{"compound": "m-HfO2", "system": "Ti_{Hf}–O_{i} complex, charge -1, spin 1/2, about C1 symmetry, nucleus: O with 3 Hf at 2.05 to 2.10 Å, 4.43 Å from the atom with the most spin", "method": "DD-PBE0 on HSE06 geometries", "remark": "this charge is never the stable one; the sign means little, as η is near 1", "¹⁷O quadrupolar coupling constant C_Q [MHz]": -0.84}
{"compound": "wurtzite ZnO", "space_group": "P63mc", "system": "N on O's site next to S on O's site, charge 0, spin 1/2, about Cs symmetry, nucleus: O with 4 Zn at 1.96 to 1.98 Å, 6.26 Å from the atom with the most spin, mean of 2 alike", "method": "r2SCAN on HSE06 geometries", "¹⁷O quadrupolar coupling constant C_Q [MHz]": -0.69, "integrated spin magnetization in the atom's Voronoi volume [electrons]": 0.009}
{"compound": "baddeleyite (ZrO2)", "system": "Hg_{Zr}, charge -1, spin 1/2, about C1 symmetry, nucleus: O with 2 Zr at 2.08 to 2.11 Å and 1 Hg at 2.20 Å, with the most spin", "method": "r2SCAN on HSE06 geometries", "remark": "this charge is never the stable one", "¹⁷O quadrupolar coupling constant C_Q [MHz]": -6.86, "integrated spin magnetization in the atom's Voronoi volume [electrons]": 0.319}
{"compound": "ordered Hf0.5Zr0.5O2", "space_group": "#7", "system": "C_{O}–Y_{Zr} complex, polar orthorhombic phase, Hf and Zr in alternate (001) planes, charge 0, spin 1/2, on the O site with 2 Hf and 1 Zr at a mean 2.11 Å, about C1 symmetry, nucleus: O with 2 Zr at 2.03 to 2.11 Å and 1 Hf at 2.24 Å, 2.75 Å from the atom with the most spin", "method": "r2SCAN on HSE06 geometries", "remark": "this charge is never the stable one", "¹⁷O quadrupolar coupling constant C_Q [MHz]": 1.29, "integrated spin magnetization in the atom's Voronoi volume [electrons]": 0.024}
{"compound": "alpha-Al2O3", "system": "Cr_{Al}, charge -1, spin 2, about C1 symmetry, nucleus: O with 3 Al at 1.81 to 1.93 Å and 1 Cr at 2.17 Å, 2.17 Å from the atom with the most spin", "method": "r2SCAN on HSE06 geometries", "¹⁷O quadrupolar coupling constant C_Q [MHz]": 2.51, "integrated spin magnetization in the atom's Voronoi volume [electrons]": 0.048}